First-principles data

PBEsol ΔSCF on r2SCAN+rVV10 geometries run on pristine RuAl(110), Si atom (bonded to 3 Cl and Si; one of 2 alike) of intact adsorbed Si2Cl6, at a coverage of 1.00/nm² (remark: not checked against measurements; at best metastable, as a reacted form is lower) finished: Si 2p3/2 core-level shift relative to Si bonded to 3 Cl and one Si in gas-phase Si₂Cl₆ after adding the work function of the adsorbate-free surface = -1.74 eV
HSE06 ΔSCF on r2SCAN+rVV10 geometries run on clean (100) surface of silicon with p(2×2) ordering of buckled dimers, Si atom (bonded to 3 Cl and Si, and to Si of the surface) of intact adsorbed Si2Cl6, at a coverage of 0.85/nm² (remark: not checked against measurements; at best metastable, as a reacted form is lower) finished: ΔEB(Si 2p3/2) relative to Si coordinated by 3 Cl and one Si in Si₂Cl₆ gas = -2.39 eV
RPBE ΔSCF on r2SCAN+rVV10 geometries run on bare Rh(111) slab, Si atom (bonded to 3 C and Cl) of intact adsorbed SiMe3Cl, at a coverage of 1.01/nm² (remark: not checked against measurements; at best metastable, as a reacted form is lower) finished: work-function-corrected Si 2p3/2 BE shift (adsorbate-free surface Φ added) relative to Si bonded to 3 C and Cl in gas-phase TMSCl = -0.72 eV
PBEsol ΔSCF on r2SCAN+rVV10 geometries run on hydroxylated monoclinic HfO2(-111), with 2.3 terminal OH and 2.3 bridging OH per nm², Si atom (in Cl5Si2; bonded to 3 Cl and Si) of the adsorbed product of the step O-H* + Si2Cl6 → O-Si(SiCl3)Cl2* + HCl (SiCl3 = trichlorosilyl), coverage 0.76 per nm² (remark: not checked against measurements; the product may have lower forms) finished: ΔEB(Si 2p3/2) relative to Si coordinated by 3 Cl and one Si in Si₂Cl₆ gas = -2.36 eV